Calculated properties

Cd1 Ge1 Te4 Tl2 (I-42m); HSE06 with spin-orbit coupling where it matters, over all directions; m_e* 0.34 m0